formula  system  method  reacting Hf-Cl distance at the transition state [Å]  reacting Hf-Ru distance at the transition state [Å]  reacting Cl-Ru distance at the transition state [Å]
clean Ru(0001) surface  reaction HfCl4 → HfCl3* + Cl* at a full inhibitor layer of 2,2,6,6-tetramethyl-3,5-heptanedione (enol) (bound by Hthd → C11H19O2* + ½ H2; 1.9 per nm²), less one molecule per cell,, 1.57 nm² supercell  r2SCAN+rVV10  3.08  2.92  2.44